Computed values

Crystal  Symmetry  System  Theory  Tensile surface stress averaged over directions [N/m]
tetragonal NbRu (001)  P4/mmm, no. 123  outermost layer half a layer of Ru, subsurface Nb  r2SCAN meta-GGA  4.1
tetragonal Eu<sub>4</sub>As<sub>2</sub>O (101)  I4/mmm, no. 139  outermost layer half a layer of EuO, subsurface Eu  r2SCAN+rVV10  0.8
tetragonal trirutile CrTa<sub>2</sub>O<sub>6</sub> (001)  -  outermost layer half a layer of CrO<sub>2</sub>, subsurface TaO<sub>2</sub>  r2SCAN meta-GGA  -1.6
monoclinic NbP<sub>2</sub> (10-1)  C2/m, no. 12  outermost layer P, subsurface P and Nb  r2SCAN meta-GGA  1.7